Simulation summary

Calculations on MgIr2Al3 (Cmmm, no. 65) with r²SCAN yield a V_zz(Mg) of 4.23 ×10²¹ V/m², a (V_xx − V_yy)/V_zz at the Mg site of 0.50, a Mg NQCC (absolute value) of 20.3 MHz and a max. NQR freq. (Mg) of 5.85 MHz. Calculations on Dy(IO3)3·2H2O (P-1) with r2SCAN+rVV10 shifted to the HSE06 gap yield a n(0) of 1.93, an electronic contribution to the dielectric constant of 3.74, a n(589 nm) of 1.98, an optical birefringence (λ → ∞) of 0.057, a birefringence Δn at 589 nm of 0.063 and a reciprocal dispersive power of 31. With r2SCAN+rVV10, we obtain for C14H14N2O (P-1, no. 2) a VB1–VB2 splitting of 0.51 eV. With r²SCAN, we obtain for TaPd3Au (C2/m, no. 12) a Fermi-level DOS including spin-orbit effects of 0.38 per eV per atom.